## (V_O + N) near the interface of β-Ga$_2$O$_3$($\bar{2}$01) with overlying amorphous SiO$_2$, 1.0 Å inside β-phase Ga$_2$O$_3$ from interface #1
HSE results
remark: one site in one model; shallow levels aren't counted; the passivant doesn't stay bonded at the defect; includes a wider rearrangement of the stack; a more oxidized form may be more stable
favoured charge state q at E$_F$ = E$_{VBM}$ of β-Ga$_2$O$_3$: 5 e
stable charge state at E$_F$ = CBM of β-Ga$_2$O$_3$: -1 e